Simulation summary

Formula; Space group; Functional; Calculated band gap E_g [eV]
Co5Pt; #155; DFT (r2SCAN); 0.00